DFT results

ZnBeS2 (P-4m2) by DFT (r2SCAN) -> net magnetic moment 0.00 μB/atom
BaMo4P4 (Cmmm) by DFT-PBE -> net magnetic moment 0.00 μB/atom
Ta2N3F (#12) by DFT (r2SCAN) -> net magnetic moment 0.00 μB/atom
calcium mercury nitride (Ca2HgN2) (#139) by r²SCAN+rVV10 -> net magnetic moment 0.00 μB/atom
Cu3I2Cl (#12) by r²SCAN+rVV10 -> net magnetic moment 0.00 μB/atom
barium platinum antimonide (Ba5Pt3Sb) (#156) by r²SCAN+rVV10 -> net magnetic moment 0.00 μB/atom
Mg3O2(OH)2 (#166) by DFT (r2SCAN) -> net magnetic moment 0.00 μB/atom
tetragonal MnCuAs by DFT (r2SCAN) -> net magnetic moment 0.00 μB/atom
actinium indium silicide (AcInSi) (#187) by DFT (r2SCAN) -> net magnetic moment 0.00 μB/atom
intermetallic Lu3Y2Pt2In (#63) by DFT (r2SCAN) -> net magnetic moment 0.00 μB/atom
intermetallic Sr2Pt2Zn (#71) by DFT-PBE -> net magnetic moment 0.00 μB/atom
Sn2P2Se6 (Pc) by r²SCAN+rVV10 -> net magnetic moment 0.00 μB/atom
K4NO4(NO3) (#8) by DFT (r2SCAN) -> net magnetic moment 0.00 μB/atom
thallium molybdenum oxide (Tl2MoO6) (#121) by r²SCAN+U -> net magnetic moment 0.00 μB/atom
ReSbO6 (#148) by r²SCAN+rVV10 -> net magnetic moment 0.00 μB/atom
intermetallic GdPt3 (#194) by DFT (r2SCAN) -> net magnetic moment 0.00 μB/atom
cesium lanthanum beryllium nitride (CsLaBe4N4) (#124) by r²SCAN+rVV10 -> net magnetic moment 0.00 μB/atom
PrHoAl4 (Immm) by DFT (r2SCAN) (remark: 4f moments left out) -> net magnetic moment 0.00 μB/atom; vs observed: Ho0.5Pr0.5Al2 (alloy): saturation moment per atom 1.13 μB (4.2 K)
CoTeI (#59) by r²SCAN+rVV10 (remark: the magnetic order is undecided) -> net magnetic moment 0.00 μB/atom
Cu3Au-type ScPt3 by r²SCAN+rVV10 -> net magnetic moment 0.00 μB/atom
intermetallic RbBaSrPt (#156) by r²SCAN+rVV10 -> net magnetic moment 0.00 μB/atom
calcium samarium tin carbide (CaSm2SnC) (#123) by DFT (r2SCAN) (remark: 4f moments left out) -> net magnetic moment 0.00 μB/atom
intermetallic ThUGaAl3 (#160) by DFT-PBE -> net magnetic moment 0.00 μB/atom
CaGaGeH (#156) by r²SCAN+rVV10 -> net magnetic moment 0.00 μB/atom
Tl2AlTeI3 (P-1) by r²SCAN+rVV10 -> net magnetic moment 0.00 μB/atom
Ba5Cd4Zn6O15 (C2/m) by DFT (LDA) -> net magnetic moment 0.00 μB/atom
La2TeS2 (#164) by r²SCAN+rVV10 -> net magnetic moment 0.00 μB/atom
Sc3ZnO (Pm-3m) by DFT (r2SCAN) -> net magnetic moment 0.00 μB/atom
intermetallic YNi4In (#216) by r²SCAN+rVV10 -> net magnetic moment 0.00 μB/atom
SiB2O5 (#5) by DFT (r2SCAN) -> net magnetic moment 0.00 μB/atom
thallium copper tungsten sulfide (TlCuWS4) (#82) by r²SCAN+rVV10 -> net magnetic moment 0.00 μB/atom
anticotunnite Mg2Si by DFT (r2SCAN) -> net magnetic moment 0.00 μB/atom